Calculated properties

DFT (r2SCAN) predicts that La8Co2S [No. 12] has a nearest neighbours (La–Co) of 2.75 Å and a nearest neighbours (La–S) of 2.87 Å.
DFT (r2SCAN) gives MgZn4Al2 [I4/mmm] a nearest neighbours (Al–Al) of 2.57 Å, a nearest neighbours (Zn–Zn) of 2.57 Å and a nearest neighbours (Mg–Zn) of 2.85 Å.
r2SCAN+rVV10 gives C2H3N3S [No. 14] a nearest neighbours (H–N) of 1.02 Å, a nearest neighbours (C–H) of 1.08 Å, a nearest neighbours (C–N) of 1.29 Å and a nearest neighbours (C–S) of 1.73 Å.
DFT (r2SCAN) gives CaMg4Sn5 [No. 123] a nearest neighbours (Mg–Sn) of 3.12 Å and a nearest neighbours (Ca–Sn) of 3.38 Å.